Calculated properties

r2SCAN+rVV10 with HSE06 band edges gives interstitial Mg (Mg_i) in monoclinic MgCa5Te6 (C2/m, no. 12) (remark: further charges may be stable) a ZPL energy for hole capture by the +1 charge state of 1.37 eV, a lattice reorganization energy λ (h⁺ capture, initial q = +1) of 0.86 eV, a mean energy of the phonons coupled to hole capture by a centre of charge +1 of 21 meV, a Huang–Rhys factor S (lower bound, hole capture, q = +1) of 41.2 and a classical hole capture barrier (q = +1) of 0.07 eV.